CHOH on the (0001) face of ruthenium precovered by N,N′-dimethylacetamidinate at 3.1 per nm² (1.59 nm² cell, Me-amd: N,N'-dimethylacetamidinate) was studied in rev-vdW-DF2 (remark: an adsorbed state may be short-lived), where its shortest C-Ru distance (adsorbate C, surface Ru) equals 2.03 Å, its shortest O-Ru distance (adsorbate O, surface Ru) equals 2.25 Å, its internal C-H bond length of the adsorbate equals 1.11 Å, its internal C-O bond length of the adsorbate equals 1.45 Å and its internal O-H bond length of the adsorbate equals 1.02 Å.